First-principles data

r2SCAN on r2SCAN+rVV10 geometries gives one N2 molecule in amorphous Al2SiO5 (remark: not checked against measurements; a learned potential made the glass; in some cells a lower path may be missing, or counted from a lower form of the glass, or the top is approximate, as no saddle converged) a median diffusion barrier over 5 cells (highest point on the lowest-barrier path through the glass, relative to the lowest-energy site) of 2.59 eV.
r2SCAN+rVV10 gives one triplet O2 molecule in amorphous SiBCN with 8% H (modelled as Si28B24N54C8H10) (remark: not checked against measurements; the glass is a bond-switching model; the search can miss sites where the gas takes an electron or reacts; for the intact gas, which may also react with the glass; may be too low, as a cell with no path isn't counted; in some cells counted from a lower form of the glass, or another electronic state may be lower, or the gas reacts beyond the saddle, or the gas is partly an ion, which semilocal DFT favours, or some of the gas's spin passes to the glass) a median diffusion barrier over 4 cells (highest point on the lowest-barrier path through the glass, relative to the lowest-energy site) of 1.40 eV and a ZPE-corrected diffusion barrier (highest point on the lowest-barrier path through the glass, relative to the most stable site, median of 4 cells) of 1.43 eV.